Simulation summary

Q: What does PBEsol + Boltzmann transport give for Ni2AuSn4 in R-3m (remark: the same calculation in r2SCAN missed its lab check)?
A: The electron mean free path in the a direction at 295 K, as the ρλ product over the electron-phonon resistivity is 12.0 nm, the phonon-limited electron mean free path at 295 K along the c axis, calculated as ρλ divided by the phonon-limited resistivity is 11.3 nm, the a-axis electron mean free path at 295 K (current-weighted average) is 13.2 nm and the current-weighted electron mean free path along the c axis at 295 K is 13.0 nm.